Calculated properties

crystal & space group & method & result \\
\hline
Sc$_6$MgSb$_2$ & P$\bar{6}$2m & DFT-r2SCAN & ⟨ε$_2$^inter⟩ (800–2500 nm) 26 \\
Sc3PdAg2 & P4/mmm & DFT-r2SCAN & imaginary part of the interband dielectric function at 0.5 eV 47; imaginary part of the interband dielectric function at 0.75 eV 19; imaginary part of the interband dielectric function at 1 eV 9.9; imaginary part of the interband dielectric function at 1.25 eV 5.8; imaginary part of the interband dielectric function at 1.5 eV 6.0; imaginary part of the interband dielectric function at 2 eV 5.6 \\
MnP$_2$S$_8$ & P$\bar{1}$ & r2SCAN+rVV10 & Bader partial charge averaged over Mn sites 1.35 e; Bader partial charge averaged over P sites 1.58 e; Bader partial charge averaged over S sites -0.56 e \\
Sr$_3$Mg$_4$In$_4$ & Immm & DFT-r2SCAN & C44 19.2 GPa; C55 24.0 GPa; C66 34.9 GPa \\